| compound | case | functional | remark | work function difference (coated minus uncoated) [eV] |
|---|---|---|---|---|
| bare Rh(111) | ordered monolayer of the thiol C6H5F9S (R-SH → RS* + ½ H2, R = 1H,1H,2H,2H-perfluorohexyl), 2.68 molecules per nm², 1 per cell | BEEF-vdW on rev-vdW-DF2 geometries | this kind of calculation missed its lab check; such changes were mostly too negative | -0.14 |